When HCHO(ads) → CH2(ads) + O(ads) on Ru(0001) at a Cl precoverage of 5.9 nm⁻² (1.02 nm² cell) is calculated with optB88-vdW//rev-vdW-DF2 (remark: the same calculation in rev-vdW-DF2 missed its lab check on clean surfaces' barriers; any barrier to entering the layer is left out), the energy of the transition state relative to the gas-phase reactant is 0.08 eV. We ran HSE06 on interstitial As in zinc-blende GaAs in F-43m (net spin 0 μB at charge +1 and 1 μB at charge 0, in a metastable form at charge 0) (remark: one vibration describes it poorly; such barriers missed their lab check, and real ones can be far lower) and found that its classical capture barrier from the configuration-coordinate curves (electron capture at charge +1) is 0.18 eV. We ran r2SCAN with a full core hole on an O atom (neighbours Ga at 1.84 Å (which has 5 O), Ga at 1.86 Å (4 O), In at 2.15 Å (5 O)) in amorphous 1:2:1 indium-gallium-zinc oxide (defect-free, quenched sample 6, 1 eV broadening, energy scale calibrated to ZnO's measured peak) (remark: not checked against measurements; a learned potential made the glass) and found that its peak cross-section of the O K-edge absorption (1st of 3 peaks) is 0.90 Mb, its peak cross-section of the O K-edge absorption (2nd of 3 peaks) is 1.13 Mb and its peak cross-section of the O K-edge absorption (3rd of 3 peaks) is 0.32 Mb. When gaseous InCp3 (name: tris(cyclopentadienyl)indium) is calculated with G0W0@ωB97X-D3(BJ)//ωB97X-D3(BJ) (remark: not checked against measurements), the binding energy of occupied level 8 (counted from the highest, with levels of like energy grouped) is 13.5 eV, the binding energy of occupied level 9 (counted from the highest, with levels of like energy grouped) is 13.5 eV, the binding energy of occupied level 10 (counted from the highest, with levels of like energy grouped) is 14.5 eV, the binding energy of occupied level 11 (counted from the highest, with levels of like energy grouped) is 17.1 eV, the binding energy of occupied level 12 (counted from the highest, with levels of like energy grouped) is 17.7 eV and the binding energy of occupied level 13 (counted from the highest, with levels of like energy grouped) is 22.0 eV. When polar orthorhombic (Pca21) Hf0.5Zr0.5O2 with Se on 1.56% of the anion sites (stress-free, one quasi-random Hf16Zr16O63Se cell, uniform polarization reversal through the tetragonal structure) is calculated with PBEsol (remark: not checked against measurements; the tetragonal structure is distorted), the switching barrier is 81.7 meV per formula unit, the energy of the reversed state relative to the start, with the dopants left in place is 4.1 meV per formula unit and the spontaneous polarization (half the charge switched along c) is 54.9 μC/cm². We ran r²SCAN on an O atom (of a hydroxyl; neighbours Ga at 1.85 Å (which has 4 O), Ga at 1.87 Å (4 O); H at 1.053 Å; 1.05 Å from the defect) at interstitial H (charge +1; as a hydroxyl; nearest metals Ga at 2.2 Å, Ga at 2.4 Å, Ga at 2.6 Å, Ga at 3.1 Å and Zn at 3.3 Å) in amorphous Ga-Zn oxide (Ga:Zn = 2:1) (remark: not checked against measurements; a learned potential made the glass; without the cell's charged background, about 0.2 eV higher per unit of positive charge; with the core hole its sign may differ) and found that its initial-state O 1s binding-energy shift (relative to its element's mean in the defect-free film) is 0.56 eV and its initial-state O 1s binding-energy shift (relative to the same atom without the defect) is 1.23 eV. When an O atom (bonded to 2 In and 1 Ga; 2.80 Å from the defect) at an O vacancy holding one H (charge +1; as H on metal; the missing O was bonded to 3 In and 1 Zn; nearest metals In at 2.1 Å, In at 2.2 Å, Zn at 2.2 Å, In at 2.4 Å and Ga at 2.9 Å) in amorphous 3:1:1 indium-gallium-zinc oxide is calculated with HSE06 on r2SCAN geometries (remark: such values missed their lab check; a learned potential made the glass), the quadrupole coupling C_Q of ¹⁷O is 6.12 MHz. When an O atom (bonded to 2 Hf at 1.91 to 1.97 Å with an angle of 122°; 2.3 Å from the defect's centre; 1.2 Å into the amorphous HfO2 from the interface) at an O vacancy (charge +2; 3.2 Å into the amorphous HfO2 from the interface) in a stack of a-HfO2/1L-WS2 heterostructure is calculated with PBEsol ΔSCF on HSE06+D3(BJ) geometries (remark: atoms' shifts narrowly missed their lab check; one small model of the interface), the core-level O 1s binding-energy shift (relative to the mean line inside the amorphous HfO2 without the defect) is -0.06 eV, the initial-state part of the O 1s shift (relative to the mean line inside the amorphous HfO2 without the defect) is 0.14 eV and the final-state (screening) part of the O 1s shift (relative to the mean line inside the amorphous HfO2 without the defect) is -0.20 eV. When the Ta_Al defect in sapphire (Al2O3) (charge +1, spin 1/2, about C1 symmetry, nucleus: Al with 6 O at 1.82 to 2.01 Å, 2.87 Å from the atom with the most spin) is calculated with DD-PBE0 on HSE06 geometries (remark: the isotropic part lacks core polarization), the isotropic ²⁷Al hyperfine coupling a is 13.7 MHz and the axial ²⁷Al hyperfine coupling b (A∥ = a + 2b) is 0.63 MHz. When Mg on Zn's site in ZnTe in F-43m (neutral) is calculated with PBEsol (partly with r2SCAN force constants) + T-matrix and Boltzmann transport (remark: the same calculation in r2SCAN missed its lab check; the change in the bonds probably reaches beyond the atoms calculated), the threshold defect concentration (lowering the lattice thermal conductivity at 300 K by 10%) is 4.8e+19 cm⁻³ and the threshold defect concentration (lowering the lattice thermal conductivity at 300 K by 50%) is 6.1e+20 cm⁻³. We ran B3LYP-D4/C-PCM on the transition state in the aqueous oxidation of the Ge-Ge bond of GeH3-GeH3 (a cluster model of germanium) by H2O2 (3 further explicit waters, etchant at 1 mol/L, one-step oxidation; at this point: 2 Ge-O bonds form, Ge-Ge breaks and O-O breaks) and found that its Ge-Ge distance (bond to the leaving group) is 2.537 Å, its magnitude of the imaginary frequency is 497 cm-1, its Ge-O distance (forming bond) is 2.409 Å and its angle between the forming bond and the bond to the leaving group is 55 degrees. We ran HSE06 on r2SCAN geometries on a Ga atom (bonded to 4 O; 3.89 Å from the defect) at an O vacancy (charge 0; the missing O was bonded to 1 In and 2 Ga; nearest metals Ga at 1.6 Å, In at 1.7 Å, Ga at 1.9 Å, Ga at 3.0 Å and Ga at 3.4 Å) in amorphous InGaO_x (In/Ga = 1/2) (remark: such values missed their lab check; a learned potential made the glass; the sign means little, as η is near 1) and found that its quadrupole coupling C_Q of ⁷¹Ga is -16.2 MHz. We ran LDA on r2SCAN+rVV10 geometries on a shorted capacitor of polar (Pca21) Hf0.5Zr0.5O2 (001) between RuAl(110) electrodes (8 cation planes thick, ordered alloy, CsCl-type RuAl strained to fit the film, abrupt single-domain model, polarization counted from cubic fluorite, with 1 O removed for each outermost cation at its top interface, polarized away from the top interface) (remark: not checked against measurements) and found that its shift of the top interface's electron barrier from the stoichiometric interface's is -0.15 eV. When an O atom (bonded to C, and to Si and Ti of the surface; one of 2 alike) of intact adsorbed Mo(CO)6 on pristine (001) facet of C54-type TiSi2 (coverage 0.64 per nm²) is calculated with PBEsol ΔSCF on r2SCAN+rVV10 geometries (remark: its lab check passed, but had no case like this; the thin slab distorts; the surface is metastable, as it has a lower form; at best metastable, as a reacted form is lower), the core-level O 1s binding energy (from the Fermi level, calibrated to one measured line) is 531.83 eV. When cleavage through a sheet of Te on N sites in the (10-10) plane of AlN in P63mc (wurtzite structure, 1.62 Te per nm² or 1 per 4 primitive cells of the plane, neutral cell, cut between atomic planes 1.79 Å apart, with Al and N outermost on both sides) is calculated with r2SCAN+rVV10 on r2SCAN geometries (remark: not checked against measurements; may depend on the slab's thickness), the change in the relaxed work of separation per Te atom (its segregation energy from the crystal to the new surface, negative if it embrittles) is -7.97 eV, the relative change in the relaxed work of separation (from the pure crystal's) is -39.4 % and the relaxed work of separation (both faces together) is 3.17 J/m². We ran r2SCAN molecular dynamics on one impact of a neutral 25 eV Kr atom on m-HfO2(-111) fluorinated to 18.3 F atoms/nm² (incident along the normal, aimed at a point 0.1 Å from the highest Hf atom, on a line that passes 0.54 Å from F 1.8 Å above the top and 0.10 Å from Hf at the top, slab at 0 K) (remark: one trajectory, not a mean) and found that its greatest recoil energy of any of the slab's F atoms is 10.07 eV. When MoO2(CH3)I* + H* → MoO2I* + CH4* on Mo(111) is calculated with harmonic transition-state theory on optB88-vdW//rev-vdW-DF2 (remark: the same calculation in rev-vdW-DF2 missed its lab check on barriers; a pose with a barely broken bond is lower), the log10 of the backward rate constant in s⁻¹ (300 °C, per site at unit coverages) is 4.1. When Ti_i in amorphous Si3N4 (mean over cells' lowest sites) is calculated with HSE06 on r2SCAN geometries (remark: not checked against measurements; a learned potential made the glass; the guest binds to a flaw of the glass in some cells; charge or spin leaves the guest in some cells; this method may prefer other sites), the transition level above valence band (+3/+2) is 1.73 eV and the transition level above valence band (+2/+1) is 1.74 eV. When a self-supporting film (orientation (111), thickness 1.77 nm) of RuSi in Pm-3m (21 atomic layers, both faces Si-terminated, 300 K, current along [10-1]) is calculated with PBEsol + non-self-consistent spin-orbit coupling on rescaled r2SCAN geometries (remark: not checked against measurements), the ratio to the bulk's conductivity (at the same constant relaxation time) is 0.774. When the F_i-Si_C complex in 4H-SiC (on the quasi-cubic site of C, net spin 0 μB at charge +3 and 1 μB at charge +2) is calculated with r²SCAN (remark: one charge is never the lowest (negative U); the carrier changes its orbital on the way; from an extrapolated curve; such barriers missed their lab check, and real ones can be far lower), the classical capture barrier from the configuration-coordinate curves (electron capture at charge +3) is 0.22 eV, the Marcus capture barrier (electron capture at charge +3) is 0.09 eV and the Marcus capture barrier (hole capture at charge +2) is 0.11 eV. We ran harmonic transition-state theory on rev-vdW-DF2 on N(CH3)2* → CH3NCH2* + H* on Al/Cu-terminated θ-CuAl2(101) (remark: this method missed its lab check on barriers) and found that its log10 of the forward rate constant in s⁻¹ (200 °C) is -1.5, its log10 of the forward rate constant in s⁻¹ (300 °C) is 1.1, its log10 of the forward rate constant in s⁻¹ (400 °C) is 3.0 and its log10 of the backward rate constant in s⁻¹ (300 °C, per site at unit coverages) is 4.7. When Zr on Y's site next to a vacancy of O in cubic Y2O3 in Ia-3 (charge 0, spin 1/2, on the Y site with 6 O at a mean 2.28 Å, about C1 symmetry, nucleus: Y with 5 O at 2.22 to 2.35 Å, 3.76 Å from the atom with the most spin) is calculated with PBEsol on HSE06 geometries, the net spin on the atom (in its Voronoi cell) is 0.039 electrons. We ran PBE0-D3(BJ)//ωB97X-D3(BJ) on the gas-phase dissociation La(NH2)(OiPr)2 → La(OiPr)2 + NH2 (remark: not checked against measurements) and found that its bond dissociation energy at 0 K is 3.69 eV. When interstitial Ag in ferroelectric LiTaO3 in R3c is calculated with r²SCAN (remark: the guest may have taken a host atom's site), the distance from the Ag atom to its nearest neighbour, O (charge +5) is 2.01 Å, the distance from the Ag atom to its nearest neighbour, O (charge +4) is 2.03 Å, the distance from the Ag atom to its nearest neighbour, O (charge +3) is 2.13 Å, the distance from the Ag atom to its nearest neighbour, O (charge +2) is 2.12 Å and the distance from the Ag atom to its nearest neighbour, O (charge +1) is 2.18 Å. We ran transition-state theory with Eckart tunneling on PBE0-D3(BJ)//ωB97X-D3(BJ) on AlH(CH3)Cl + SiH4 → AlH2Cl + SiH3CH3 (gas-phase ligand exchange) (remark: not checked against measurements) and found that its log10 of the rate constant in cm³ molecule⁻¹ s⁻¹ (100 °C, high-pressure limit) is -26.6, its log10 of the rate constant in cm³ molecule⁻¹ s⁻¹ (200 °C, high-pressure limit) is -23.9, its log10 of the rate constant in cm³ molecule⁻¹ s⁻¹ (300 °C, high-pressure limit) is -22.2 and its log10 of the rate constant in cm³ molecule⁻¹ s⁻¹ (400 °C, high-pressure limit) is -20.9. We ran LDA on Y-doped polar orthorhombic HfO2 (Pca2₁) with Y on 12.5% of cation sites and charge-compensating vacancies on 3.12% of O sites ((001) film at 0% biaxial strain, one quasi-random Hf28Y4O62 cell, uniform polarization reversal with the polar and spacer layers swapping roles) (remark: not checked against measurements) and found that its switching barrier is 47.0 meV per formula unit, its energy of the reversed state relative to the start, with the dopants left in place is 44.2 meV per formula unit and its spontaneous polarization (half the charge switched along c) is 43.3 μC/cm². When the Sr_Si defect in diamond cubic Si in Fd-3m (charge +1, 1 unpaired electron, Sr relaxed off the site) is calculated with PBEsol (remark: rough, as its spin state depends on the k-points; rough, as an atom is too loosely held to be harmonic; rough, as it relaxed to another structure than r2SCAN's; that move may be an artifact of one k-point; sensitive to a small gap between the defect's levels), the on-site force constant of Sr (softest direction) is 2.3 eV/Å², the on-site force constant of Sr (intermediate direction) is 3.7 eV/Å² and the on-site force constant of Sr (stiffest direction) is 7.8 eV/Å². When an O atom (bonded to 2 In, 1 Ga and 1 Zn; to 1 In, 1 Ga and 1 Zn without the defect; 2.19 Å from the defect) at an O vacancy (charge +2; the missing O was bonded to 2 In and 2 Zn; nearest metals In at 2.3 Å, In at 2.5 Å, Zn at 2.5 Å, Zn at 2.7 Å and Zn at 2.8 Å) in amorphous 5:1:3 indium-gallium-zinc oxide is calculated with r²SCAN (remark: not checked against measurements; a learned potential made the glass; includes a lasting rearrangement of the glass; without the cell's charged background, about 0.2 eV higher per unit of positive charge; with the core hole its sign may differ), the initial-state O 1s binding-energy shift (relative to its element's mean in the defect-free film) is 0.24 eV and the initial-state O 1s binding-energy shift (relative to the same atom without the defect) is 0.68 eV. We ran r2SCAN+rVV10 on a substitutional vanadium impurity at the antimony site in orthorhombic Sb2Se3 in Pnma (on the 4c site with 5 Se neighbours at a mean 2.84 Å) and found that its unpaired electrons (charge +2) is 0.0, its unpaired electrons (charge +1) is 1, its unpaired electrons (charge 0) is 2, its unpaired electrons (charge -1) is 3, its local moment on the V atom (charge +1, in its PAW sphere) is 1.37 μB and its local moment on the V atom (charge 0, in its PAW sphere) is 1.96 μB. When monoclinic (P21/c) HfO2 with La on 12.5% and Si on 6.25% of cation sites and compensating vacancies on 3.12% of O sites (stress-free, one quasi-random Hf26La4Si2O62 cell) is calculated with r2SCAN+rVV10 (remark: not checked against measurements; a more distorted form of the stress-free monoclinic phase is lower), the mean optical permittivity is 4.41. We ran r2SCAN+rVV10 on an unsupported (10-10)-oriented slab of 4 cation layers from the P-3m1 hexagonal polymorph of La2O3 (indexed on a 3.9 × 3.9 × 6.1 Å cell, 2×1 cell, with 2 HF taken up on each face per 48 Å² cell) (remark: not checked against measurements; sensitive to the arrangement of H) and found that its magnitude of the difference between its faces' vacuum levels is 0.01 eV. We ran r²SCAN on the Si_Zr-Ge_Zr complex in baddeleyite (ZrO2) (charge -2, atom: O with 1 Si at 1.62 Å and 1 Zr at 2.23 Å, 1.6 Å from the defect) and found that its Bader charge of O (ground state) is -1.50 e and its change in the Bader charge of O (from the perfect crystal) is -0.20 e.